- CuAu(101) on Y2Si2O7(111) (thortveitite structure): r²SCAN+rVV10 interfacial distance 1.46 Å
- Ag(001) on top of ZnO(10−10): r²SCAN+rVV10 interfacial distance 2.11 Å
- Ir(001) on top of polar orthorhombic hafnia-type HfO$_2$(210): r²SCAN+rVV10 interfacial distance 2.08 Å
- Zr(0001) on top of Sr-terminated SrHfO$_3$(010): r²SCAN+rVV10 interfacial distance 2.54 Å
- W(110) on top of Ta$_2$O$_5$(100): r²SCAN+rVV10 interfacial distance 1.62 Å
- Mo(110) on LiF(001) (rock salt structure): r²SCAN+rVV10 interfacial distance 2.67 Å
- Mg(0001) on YF3(010) (β-YF3 structure): r²SCAN+rVV10 interfacial distance 2.21 Å
- W(110) on top of BaO(110): r²SCAN+rVV10 interfacial distance 2.26 Å
- Ni(111) on top of Y$_2$O$_3$(110): r²SCAN+rVV10 interfacial distance 2.21 Å
- Zn(0001) on top of TiC(110): r²SCAN+rVV10 interfacial distance 2.06 Å
- TiN(001) on top of HfSiO$_4$(100): r²SCAN+rVV10 interfacial distance 2.09 Å
- Pd(001) on top of SnO$_2$(100): r²SCAN+rVV10 interfacial distance 1.63 Å